Computed values

[LDA] Ga5H9 in #107: volume = 14.0 Å³ per atom
[r²SCAN] Pb3HgS2Se2 in R3m: volume = 26.6 Å³ per atom
[MACE-MPA-0 (machine-learned potential)] Ba2Co3P3 in #71: formation energy = -0.58 eV per atom
[PBEsol] FeMn5 in #8: elastic Debye temperature = 639.0 K
[HSE06] C4Hf3Mo in #139: theoretical band gap = 0.00 eV
[r2SCAN+D3(BJ)] In5GaSe6 in Cm, +2% biaxial strain in the (001) plane: energy relative to the unstrained cell = 6.023 meV/atom, mean in-plane stress, positive in tension = 1.655 GPa
[MACE-MPA-0 (machine-learned potential)] Ni2PtSi in #51 (remark: doubtful: the cell's symmetry or starting geometry may have kept it from a lower structure): formation energy = -0.37 eV per atom
[r²SCAN] FeIr8 in #139: elastic constant C13 = 235.2 GPa, elastic constant C33 = 553.2 GPa, elastic constant C44 = 242.4 GPa, largest spin moment on one atom = 3.087 μB, Poisson's ratio (Hill average) = 0.250, longitudinal speed of sound in a polycrystal = 5.413 km/s
[PBEsol] CrIr4Mn8V3 in #221 (remark: doubtful): density of states within about 0.4 eV of the Fermi level = 0.752 states/eV per atom, spin polarisation near the Fermi level = 53.76 %, largest spin moment on one atom = 2.723 μB
[rVV10] C6H8N2O2Se in P21/c (remark: doubtful): hole mass (harmonic mean over directions) = 4.197 m_e
[PBEsol] Nb7Ti in #123: volume = 17.3 Å³ per atom
[r2SCAN+rVV10] PZT 50/50 (Pb2ZrTiO6) in #25, ε_biax = +1.5% in the (001) plane, all other strains zero (remark: doubtful): mean electron effective mass = 1.17 electron masses
[PBEsol] Al2Co3 in #123, ε_biax = +1.5% in the (001) plane, all other strains zero: net magnetic moment = 0.40 μB per atom
[PET-OMat-S (machine-learned potential)] HfNb3Si2Sn2 in #187: volume = 20.0 Å³ per atom
[SOGGA] LaFe12 in I4/mmm: density of states within about 0.4 eV of the Fermi level = 1.105 states/eV per atom, spin polarisation near the Fermi level = -20.46 %, largest spin moment on one atom = 2.563 μB
[PET-OMat-S (machine-learned potential)] BNb2S MAX phase: formation energy = -0.86 eV per atom